DFT results

When a surface O atom (bonded to 3 Al, and to Hf of the adsorbate; 1.7 Å below the adsorbate-free surface's top heavy atom) beside intact adsorbed HfI4 on amorphous Al2O3 surface with OH at an areal density of 7.2 nm⁻² (adsorbate coverage of 0.90 per nm²) is calculated with r2SCAN+rVV10 (remark: one small patch, and a learned potential made the glass; the surface is metastable, as it has a lower form; a bond of the surface opens), the O-Al bond length (min) is 1.86 Å, the largest bonded O–Al distance is 2.01 Å and the surface–adsorbate O–Hf bond length is 2.32 Å.